interstitial H near the interface of amorphous Al2O3 on SnO(001), within amorphous Al2O3, 4.9 Å off interface 2, attached to 1 O in charge state q = +1, to 2 Al in charge state q = -1 by HSE06+D3(BJ) (remark: one site in one model; shallow levels aren't counted) → charge state stable throughout the band gap of SnO 1 e